{"formula": "InGaZnO₄ quenched into the amorphous state at 270 K ps⁻¹", "case": "O atom (bonded to 1 In and 2 Ga at 1.84 to 2.12 Å), defect-free, quenched sample 4", "xc": "r²SCAN with semicore states", "remark": "such values missed their lab check; a learned potential made the glass", "C_Q(¹⁷O) [MHz]": 5.10}